First-principles data

* zinc-blende SiGe, native Ge interstitial (Ge(i)), an ordered alloy, charge +1, spin 1/2, about Cs symmetry, nucleus: Ge with 4 Ge at 2.44 to 2.60 Å and 1 Si at 2.47 Å, part of the defect, 2.47 Å from the atom with the most spin: PBEsol on HSE06 geometries (remark: this charge is never the stable one; the isotropic part lacks core polarization) isotropic ⁷³Ge hyperfine constant -33.8 MHz, anisotropic ⁷³Ge hyperfine coupling constant b (A∥ = a + 2b) -1.36 MHz
* diamond-cubic Ge in Fd-3m, F-vacancy pair (F(i)–Vac(Ge)), at the measured lattice, charge -2, spin 1/2, about C1 symmetry, nucleus: Ge with 4 Ge at 2.45 to 2.49 Å, 7.57 Å from the atom with the most spin: HSE (remark: probably depends on the cell's size; sensitive to the k-mesh; the isotropic part lacks core polarization) isotropic ⁷³Ge hyperfine constant -10.2 MHz, anisotropic ⁷³Ge hyperfine coupling constant b (A∥ = a + 2b) -1.83 MHz